Computed values

[r2SCAN] K4NbO4 (P-421c), wavelength: 633, thickness: 10: redness (a*) = 20, colour coordinate b* = 7, C* (CIE L*C*h) = 21, solar absorptivity of a planar surface = 82 %, visible light transmission (VLT) at 10 nm film thickness = 93 %, width of the energy window where the principal components of Re ε differ in sign = 0.05 eV
[PBEsol] K2HfTe2Cl (P-3m1), wavelength: 555, thickness: 200: redness (a*) = 6, colour coordinate b* = -3, C* (CIE L*C*h) = 7, solar absorptivity of a planar surface = 71 %, visible light transmission (VLT) at 200 nm film thickness = 11 %, width of the energy window where the principal components of Re ε differ in sign = 0.63 eV
[r2SCAN+rVV10] Hf3MgS6 (No. 12), wavelength: 633, thickness: 10: redness (a*) = 1, colour coordinate b* = -24, C* (CIE L*C*h) = 24, solar absorptivity of a planar surface = 62 %, visible light transmission (VLT) at 10 nm film thickness = 89 %, width of the energy window where the principal components of Re ε differ in sign = 0.77 eV